Calculated properties

## Cl-terminated α-cristobalite SiO2(101) (4.9 Cl/nm²), reaction aniline → NHPh* + H* (by N-H scission, opening one of the surface's Si-O bonds), surface cell area 1.63 nm²
r2SCAN+rVV10 results
newly formed H-O bond length in the product: 0.99 angstrom
newly formed N-Si bond length in the product: 1.72 angstrom

## InGaZnO4 in the amorphous state, Ga atom (bonded to 4 O; 2.75 Å from the defect) at interstitial H (charge -1; as a hydroxyl; nearest metals Ga at 2.4 Å, In at 2.6 Å, Ga at 2.7 Å, Zn at 2.8 Å and In at 3.3 Å)
DFT-r2SCAN results
remark: not checked against measurements; a learned potential made the glass; it may ionize in a larger cell; metals trap two of the electrons, and in HSE06 such forms are almost never as stable as charge +1; without the cell's charged background, about 0.2 eV higher per unit of positive charge; with the core hole its sign may differ
initial-state Ga 1s core-level binding energy shift relative to the Ga average in the defect-free film: -0.19 eV
initial-state Ga 1s core-level shift (CLS) from the same atom's binding energy in the pristine structure: 0.26 eV